Pb7S5Se2 in R-3m, neutral vacancy on the lead sublattice (V_Pb) (site 3 of 4), supercell size: 42 atoms; rSCAN; theoretical widest gap near the Fermi level: 0.852 eV; theoretical gap between filled and empty levels: 0.000 eV
BaLaNO in R3m; HSE; theoretical widest gap near the Fermi level: 1.949 eV; theoretical gap between filled and empty levels: 1.949 eV
Ga2AlB3As6 in P1; r²SCAN; theoretical widest gap near the Fermi level: 0.713 eV; theoretical gap between filled and empty levels: 0.713 eV
BaZnP2O7 in P-1; GGA-PBEsol; theoretical widest gap near the Fermi level: 4.543 eV; theoretical gap between filled and empty levels: 4.543 eV